First-principles data

compound	space group	case	method	work function [eV]
Cu3In	I4/mmm, No. 139	(100) slab, 3.8 Å thick film	r²SCAN	4.27
Pd6SnSb2	P-62m, No. 189	(10-10) slab, 19.3 Å thick film	GGA-PBEsol	4.67
ZrTa2	P63/mmc, No. 194	(10-10) slab, 14.4 Å thick film	MVS	3.95
Sc3CAs	Cmcm, No. 63	(100) slab, 5.3 Å thick film	r²SCAN	3.06